1. YSc$_2$In$_3$N$_6$ in C2/m, (1 0 0) face, 4.9 Å thick film: DFT-PBEsol surface energy 2.3 J/m²
2. ordered Ta$_{0.5}$Nb$_{0.5}$C in P$\bar{6}$m2, (11$\bar{2}$0) face, 4.7 Å thick film: DFT-PBE surface energy 3.2 J/m²
3. Nb$_2$O$_5$ in Pmmn, (0 1 0) face, 6.4 Å thick film: PET-MAD-S 1.6 (machine-learned potential) surface energy 0.8 J/m²
4. L10 NiCu in P4/mmm, (110) surface, 14.0 Å film: DFT-PBEsol surface energy 2.3 J/m²
5. ordered Mg$_{0.25}$Zn$_{0.75}$O in R3m, (11$\bar{2}$0) face, 4.8 Å thick film: DFT (LDA) (remark: doubtful: it includes the strain energy of another functional's geometry) surface energy 1.3 J/m²
6. AuCuAl$_4$ in I422, (1 0 0) face, 6.1 Å thick film: DFT-PBEsol surface energy 1.2 J/m²
7. Be3HgS2Se2 in R3m, (11-20) surface, 7.3 Å film: DFT-PBEsol surface energy 0.2 J/m²
8. wurtzite ZnSe in P6$_3$mc, (10$\bar{1}$0) face, 14.0 Å thick film: DFT (LDA) (remark: doubtful: it includes the strain energy of another functional's geometry) surface energy 0.5 J/m² [experimental value: ZnSe (F-43m): surface energy 0.6 J/m² ((110) face, fracture energy, fracture experiments)]